Computed values

| Compound | Space group | System | Method | Electron effective mass [m_e] |
|---|---|---|---|---|
| NaLiTlPO4 | I-4 | - | r2SCAN | 0.69 |
| Rb6GaBAs4 | C2 | on the lattice of Cs6GaBAs4 | vdW-DF-C09 | 0.31 |
| C$_{6}$H$_{8}$In$_{2}$O$_{4}$ | P$\bar{1}$ | - | r2SCAN+D3(BJ) | 0.72 |
| MgY$_{2}$Te$_{4}$ | R$\bar{3}$m | - | rev-vdW-DF2 | 0.44 |